Simulation summary

crystal & symmetry & system & method & plasma energy of the free electrons [eV] \\
\hline
SrGa$_{3}$ & #141 & wavelength: 633, thickness: 10 & r2SCAN+rVV10, from the optical spectrum & 3.98 \\
Sc$_{2}$HfSe$_{4}$ & #65 & - & r2SCAN+rVV10, from the optical spectrum & 4.15 \\
BaBiPo$_{2}$Te & #129 & - & r2SCAN, from the optical spectrum & 5.94 \\
Mg2Pd3CuBi3 & P3m1 & - & r2SCAN+rVV10, from the optical spectrum & 5.42 \\
AuGa & #62 & - & r2SCAN, from the optical spectrum & 6.31 \\
BaBi2Sb & P4/mmm & wavelength: 633, thickness: 10 & PBEsol, from the optical spectrum & 6.32 \\
TaMoSe2S2 & P-6m2 & - & r2SCAN, from the optical spectrum & 2.19 \\
MgZnAl$_{2}$ & #63 & wavelength: 532, thickness: 10 & PBEsol, from the optical spectrum & 6.95 \\